formula	space group	functional	result
PaF4	P-42_1c	DFT (r2SCAN)	m(Pa) 0.82 μB
Ca2Ta2O6F	Fd-3m	DFT (r2SCAN)	m(Ta) 0.17 μB